α-cristobalite SiO$_2$(101) slab with 4.9 single Si–OH groups per square nanometer of surface, reaction O-Si(SiCl3)Cl(OH)* + H2O → O-Si(SiCl3)(OH)2* + HCl (co-reactant's ligand exchange; following O-H* + Si2Cl6 → O-Si(SiCl3)Cl2* + HCl and then O-Si(SiCl3)Cl2* + H2O → O-Si(SiCl3)Cl(OH)* + HCl; the grafted Si is bonded to one O of the surface; SiCl3 = trichlorosilyl), simulation cell of area 1.63 nm² by transition-state theory on r2SCAN+rVV10 (remark: this method missed its lab check on barriers; a higher saddle may lie on the way; a lower path may exist) -> log10 of the rate constant of crossing the barrier in s⁻¹ (from the adsorbed state, 300 °C) 2.5, log10 of the rate constant of crossing the barrier in s⁻¹ (from the adsorbed state, 400 °C) 3.8
ZnF$_2$(110) slab, ligand transfer F* + B(CH3)3 → CH3* + BF(CH3)2, which hands CH3 to a top Zn atom (originally bonded to 5 F), cell area 1.65 nm² by transition-state theory on rev-vdW-DF2//r2SCAN+rVV10 (remark: r2SCAN+rVV10 missed its lab check on barriers; the products lie above the transition state) -> log10 of the rate constant of crossing the barrier in s⁻¹ (from the adsorbed state, 150 °C) 1.9, log10 of the rate constant of crossing the barrier in s⁻¹ (from the adsorbed state, 250 °C) 3.9, log10 of the rate constant of crossing the barrier in s⁻¹ (from the adsorbed state, 350 °C) 5.3
(0001)-oriented β-Si$_3$N$_4$ covered by NH$_2$ and NH species at respective areal densities of 6.0 and 6.0 per nm², etch step (*N)ZrF3 + HF(g) → *NH + ZrF4(g) (HF breaking the last Zr-N back bond; once the site has reacted with 2 HF; Zr in place of the reacting Si atom; the site also has a dative bond to *NH2), in-plane cell area of 1.50 nm² by transition-state theory on rev-vdW-DF2//r2SCAN+rVV10 (remark: r2SCAN+rVV10 missed its lab check on barriers) -> log10 of the rate constant of crossing the barrier in s⁻¹ (from the adsorbed state, 25 °C) -6.2, log10 of the rate constant of crossing the barrier in s⁻¹ (from the adsorbed state, 250 °C) 1.9, log10 of the rate constant of crossing the barrier in s⁻¹ (from the adsorbed state, 600 °C) 6.2
fluorinated monoclinic HfO2(-111), with 18.3 F per nm², ligand transfer F* + TiCl4 → Cl* + TiFCl3, which hands Cl to a top Hf atom (originally bonded to 5 F and 3 O; already with 2 Cl in place of as many F; already 2.8 Å from its original site), 1.31 nm² cell by transition-state theory on rev-vdW-DF2//r2SCAN+rVV10 (remark: r2SCAN+rVV10 missed its lab check on barriers; a higher saddle may lie on the way; a ligand has nearly transferred in the adsorbed state; a lower path may exist; the barrier may be largely the molecule's release from another site; the starting surface has a lower form; the surface is metastable, as it has a lower form) -> log10 of the rate constant of crossing the barrier in s⁻¹ (from the adsorbed state, 150 °C) -4.3, log10 of the rate constant of crossing the barrier in s⁻¹ (from the adsorbed state, 250 °C) -1.2, log10 of the rate constant of crossing the barrier in s⁻¹ (from the adsorbed state, 350 °C) 1.0
otherwise unpassivated AlSb(110) surface, reaction C2H5* + H* → C2H6(g) (recombinative desorption) at two top atoms that face each other across a trough (Al-C2H5 and Sb-H), surface supercell of 1.61 nm² by transition-state theory on HSE06-D3(BJ)//r2SCAN+rVV10 (remark: r2SCAN+rVV10 missed its lab check on barriers) -> log10 of the rate constant of crossing the barrier in s⁻¹ (400 °C) 5.6, log10 of the rate constant of crossing the barrier in s⁻¹ (550 °C) 6.8, log10 of the rate constant of crossing the barrier in s⁻¹ (700 °C) 7.7
stepped silicon (001)-(2×1) surface, nonrebonded SB edge structure, all other surface sites capped by H, reaction Si3H8(g) → SiH(SiH3)2* + H* (dissociative adsorption) at two neighbouring atoms of a step's edge (bare Si and bare Si), surface supercell of 4.73 nm² by transition-state theory on r2SCAN+rVV10 (remark: this method missed its lab check on barriers; a spin crossing wasn't calculated; its electronic state is in doubt) -> log10 of the rate constant of crossing the barrier in s⁻¹ (from the adsorbed state, 800 °C) 11.3, log10 of the rate constant of crossing the barrier in s⁻¹ (from the adsorbed state, 1000 °C) 11.6
AlN(10-10) with NH$_2$ and H coadsorbed on all surface Al and N sites, respectively (one per site), reaction NH2* + H2O2 → OOH* + NH3 (surface group's replacement), simulation cell of area 0.93 nm² by transition-state theory on rev-vdW-DF2//r2SCAN+rVV10 (remark: not checked against measurements; other bonds change too) -> log10 of the rate constant of crossing the barrier in s⁻¹ (from the adsorbed state, 300 °C) 5.3, log10 of the rate constant of crossing the barrier in s⁻¹ (from the adsorbed state, 400 °C) 6.2
bare Rh(111), reaction SiCl4 → SiCl3* + Cl* (dissociative adsorption), 0.99 nm² cell by transition-state theory on r2SCAN+rVV10 (remark: this method missed its lab check on barriers; r2SCAN+rVV10's magnetism here may be an artefact) -> log10 of the rate constant of crossing the barrier in s⁻¹ (from the adsorbed state, 100 °C) 8.5, log10 of the rate constant of crossing the barrier in s⁻¹ (from the adsorbed state, 200 °C) 9.3, log10 of the rate constant of crossing the barrier in s⁻¹ (from the adsorbed state, 300 °C) 9.8, log10 of the rate constant of crossing the barrier in s⁻¹ (from the adsorbed state, 400 °C) 10.2
hydroxylated α-Al2O3(0001), with 15.3 bridging OH per nm², reaction O-Al(iBu)2* + H2O → O-Al(iBu)(OH)* + isobutane (co-reactant's ligand exchange; following O-H* + Al(iBu)3 → O-Al(iBu)2* + isobutane; the grafted Al is bonded to one O and one OH of the surface), 1.37 nm² cell by transition-state theory on HSE06-D3(BJ)//r2SCAN+rVV10 (remark: r2SCAN+rVV10 missed its lab check on barriers) -> log10 of the rate constant of crossing the barrier in s⁻¹ (from the adsorbed state, 300 °C) 4.8, log10 of the rate constant of crossing the barrier in s⁻¹ (from the adsorbed state, 400 °C) 5.9
bare Ge(100), with buckled dimers (p(2×2)), reaction MeOH → OMe* + H* (dissociative adsorption), 1.28 nm² cell by transition-state theory on rev-vdW-DF2//r2SCAN+rVV10 (remark: r2SCAN+rVV10 missed its lab check on barriers) -> log10 of the rate constant of crossing the barrier in s⁻¹ (from the adsorbed state, 300 °C) 7.0, log10 of the rate constant of crossing the barrier in s⁻¹ (from the adsorbed state, 400 °C) 7.8
hydroxyl-covered (0001) face of hexagonal La$_2$O$_3$ with an areal density of 10.0 OH nm⁻², reaction O-H* + ZnEt2 → O-ZnEt* + C2H6 (first ligand exchange), surface supercell of 1.20 nm² by transition-state theory on ωB97M-V//r2SCAN+rVV10 (remark: r2SCAN+rVV10 missed its lab check on barriers) -> log10 of the rate constant of crossing the barrier in s⁻¹ (from the adsorbed state, 100 °C) -0.3, log10 of the rate constant of crossing the barrier in s⁻¹ (from the adsorbed state, 200 °C) 2.3, log10 of the rate constant of crossing the barrier in s⁻¹ (from the adsorbed state, 300 °C) 4.0, log10 of the rate constant of crossing the barrier in s⁻¹ (from the adsorbed state, 400 °C) 5.2
otherwise H-covered 3C-SiC(001)-2×1, reaction CH3* + H* → CH2* + H2(g) (elimination from an adsorbed fragment; the group's H leaves with the other site's H) at the two atoms of one dimer (Si-CH3 and Si-H), surface supercell of 1.52 nm² by transition-state theory on RPBE//r2SCAN+rVV10 (remark: not checked against measurements; a spin crossing wasn't calculated) -> log10 of the rate constant of crossing the barrier in s⁻¹ (1100 °C) 2.8, log10 of the rate constant of crossing the barrier in s⁻¹ (1350 °C) 4.7, log10 of the rate constant of crossing the barrier in s⁻¹ (1600 °C) 6.0
otherwise unpassivated GaSb(110) surface, reaction Ga(CH3)2* → GaCH3* + CH3* (decomposition of an adsorbed fragment; the group's CH3 moves to a surface Ga atom that is three or more bonds from its site, and its Ga atom bonds to a surface Sb atom that is two bonds from its site) at two bonded surface atoms (Ga-CH3 and Sb-Ga(CH3)2), surface supercell of 1.58 nm² by transition-state theory on HSE06-D3(BJ)//r2SCAN+rVV10 (remark: r2SCAN+rVV10 missed its lab check on barriers; a lower path may exist) -> log10 of the rate constant of crossing the barrier in s⁻¹ (from the start of the path, 400 °C) 5.1, log10 of the rate constant of crossing the barrier in s⁻¹ (from the start of the path, 550 °C) 6.4, log10 of the rate constant of crossing the barrier in s⁻¹ (from the start of the path, 700 °C) 7.4
otherwise unpassivated GaN(10-10) surface, reaction CH3* + H* → CH4(g) (recombinative desorption) at two top atoms that face each other across a trough (Ga-CH3 and N-H), surface supercell of 1.32 nm² by transition-state theory on RPBE//r2SCAN+rVV10 (remark: r2SCAN+rVV10 missed its lab check on barriers) -> log10 of the rate constant of crossing the barrier in s⁻¹ (700 °C) 5.9, log10 of the rate constant of crossing the barrier in s⁻¹ (900 °C) 7.1, log10 of the rate constant of crossing the barrier in s⁻¹ (1100 °C) 8.0
bare Ti(0001) surface, reaction CoCp(CO)2 → Co(C5H5)(CO)* + CO* (dissociative adsorption), surface supercell of 1.19 nm² by transition-state theory on rev-vdW-DF2//r2SCAN+rVV10 (remark: r2SCAN+rVV10 missed its lab check on barriers; its electronic state is in doubt; may bind too weakly, as it quenches the slab's magnetism in r2SCAN+rVV10; r2SCAN+rVV10's magnetism here may be an artefact) -> log10 of the rate constant of crossing the barrier in s⁻¹ (from the adsorbed state, 100 °C) 3.6, log10 of the rate constant of crossing the barrier in s⁻¹ (from the adsorbed state, 200 °C) 5.6, log10 of the rate constant of crossing the barrier in s⁻¹ (from the adsorbed state, 300 °C) 6.9, log10 of the rate constant of crossing the barrier in s⁻¹ (from the adsorbed state, 400 °C) 7.8
otherwise uncovered GaP(110), reaction Cl* + H* → HCl(g) (recombinative desorption) at two bonded surface atoms (Ga-Cl and P-H), simulation cell of area 1.25 nm² by transition-state theory on RPBE//r2SCAN+rVV10 (remark: r2SCAN+rVV10 missed its lab check on barriers) -> log10 of the rate constant of crossing the barrier in s⁻¹ (400 °C) 3.4, log10 of the rate constant of crossing the barrier in s⁻¹ (550 °C) 5.1, log10 of the rate constant of crossing the barrier in s⁻¹ (700 °C) 6.3
bare InN(11-20) surface, reaction Mg(C5H5)2(g) → MgC5H5* + C5H5* (dissociative adsorption; MgC5H5 goes to the N atom and C5H5 to the In atom) at two top atoms that face each other across a trough (bare In and bare N), surface supercell of 1.40 nm² by transition-state theory on HSE06-D3(BJ)//r2SCAN+rVV10 (remark: r2SCAN+rVV10 missed its lab check on barriers; a higher saddle may lie on the way; a lower path may exist; the saddle may be that of another motion) -> log10 of the rate constant of crossing the barrier in s⁻¹ (from the adsorbed state, 400 °C) 2.3, log10 of the rate constant of crossing the barrier in s⁻¹ (from the adsorbed state, 550 °C) 4.2, log10 of the rate constant of crossing the barrier in s⁻¹ (from the adsorbed state, 700 °C) 5.6
otherwise unpassivated GaAs(110) surface, reaction H* + H* → H2(g) (recombinative desorption) at two bonded surface atoms (Al-H and As-H), surface supercell of 1.35 nm² by transition-state theory on RPBE//r2SCAN+rVV10 (remark: r2SCAN+rVV10 missed its lab check on barriers; a higher saddle may lie on the way) -> log10 of the rate constant of crossing the barrier in s⁻¹ (400 °C) 5.0, log10 of the rate constant of crossing the barrier in s⁻¹ (550 °C) 6.5, log10 of the rate constant of crossing the barrier in s⁻¹ (700 °C) 7.5
pristine β-Mo$_2$N(001), etch step *NH2 + *NH → *N + NH3(g) (NH3 forming from NH2 and a neighbouring NH; once the site has reacted with 3 HBr), cell area 1.44 nm² by transition-state theory on rev-vdW-DF2//r2SCAN+rVV10 (remark: not checked against measurements; its electronic state is in doubt; other bonds change too; r2SCAN+rVV10's magnetism here may be an artefact; the initial surface may have a lower form; the surface is metastable, as it has a lower form) -> log10 of the rate constant of crossing the barrier in s⁻¹ (25 °C) -14.3, log10 of the rate constant of crossing the barrier in s⁻¹ (250 °C) -2.4, log10 of the rate constant of crossing the barrier in s⁻¹ (600 °C) 4.0
clean rutile SnO$_2$(110) surface, etch step Br2(g) → Br (on 1 O) + Br (on 1 Sn) (Br2 breaking its Br-Br bond), in-plane cell area of 1.29 nm² by transition-state theory on rev-vdW-DF2//r2SCAN+rVV10 (remark: not checked against measurements; may be too low, as electrons may enter the slab's coarsely sampled conduction band; sensitive to the slab's thickness) -> log10 of the rate constant of crossing the barrier in s⁻¹ (from the adsorbed state, 25 °C) 6.2, log10 of the rate constant of crossing the barrier in s⁻¹ (from the adsorbed state, 250 °C) 8.8, log10 of the rate constant of crossing the barrier in s⁻¹ (from the adsorbed state, 600 °C) 10.2
Ta(110) with 3.3×10¹⁴ F/cm² on its terrace, etch step *TaF3 + *F → TaF4(g) (the Ta is an adatom, and takes F from the terrace), cell area 1.23 nm² by transition-state theory on r2SCAN+rVV10 (remark: not checked against measurements; a lower path may exist; the products lie above the transition state) -> log10 of the rate constant of crossing the barrier in s⁻¹ (from the start of the path, 25 °C) -0.7, log10 of the rate constant of crossing the barrier in s⁻¹ (from the start of the path, 250 °C) 5.3, log10 of the rate constant of crossing the barrier in s⁻¹ (from the start of the path, 600 °C) 8.6
bare rutile TiO$_2$(110), reaction NH3 → NH2* + H* (dissociative adsorption), surface supercell of 1.15 nm² by transition-state theory on rev-vdW-DF2//r2SCAN+rVV10 (remark: r2SCAN+rVV10 missed its lab check on barriers; sensitive to the slab's thickness) -> log10 of the rate constant of crossing the barrier in s⁻¹ (from the adsorbed state, 100 °C) 3.5, log10 of the rate constant of crossing the barrier in s⁻¹ (from the adsorbed state, 200 °C) 5.3, log10 of the rate constant of crossing the barrier in s⁻¹ (from the adsorbed state, 300 °C) 6.5, log10 of the rate constant of crossing the barrier in s⁻¹ (from the adsorbed state, 400 °C) 7.3
bare Nb(110), reaction WCl5 → WCl4* + Cl* (dissociative adsorption), 1.23 nm² cell by transition-state theory on RPBE//r2SCAN+rVV10 (remark: r2SCAN+rVV10 missed its lab check on barriers) -> log10 of the rate constant of crossing the barrier in s⁻¹ (from the adsorbed state, 100 °C) 11.8, log10 of the rate constant of crossing the barrier in s⁻¹ (from the adsorbed state, 200 °C) 12.0, log10 of the rate constant of crossing the barrier in s⁻¹ (from the adsorbed state, 300 °C) 12.1, log10 of the rate constant of crossing the barrier in s⁻¹ (from the adsorbed state, 400 °C) 12.2
C(110):H diamond, reaction H* + H* → H2(g) (recombinative desorption) at two bonded surface atoms (C-H and C-H), surface supercell of 1.07 nm² by transition-state theory on r2SCAN+rVV10 (remark: this method missed its lab check on barriers; a spin crossing wasn't calculated; its electronic state is in doubt; the saddle may be that of another motion) -> log10 of the rate constant of crossing the barrier in s⁻¹ (700 °C) -4.6, log10 of the rate constant of crossing the barrier in s⁻¹ (900 °C) -1.1, log10 of the rate constant of crossing the barrier in s⁻¹ (1100 °C) 1.3